DFT results

SnGe₇Se₈ (Cm), substitutional Bi impurity at the Se site (site 6 of 6), substituted fraction x = 1/16 by r²SCAN+rVV10 → energy of substitution 1.90 eV
A15 trichromium silicide, substitutional vanadium impurity at the Cr site, substituted fraction x = 1/24 by LDA (remark: doubtful: it includes the strain energy of another functional's geometry) → energy of substitution -0.39 eV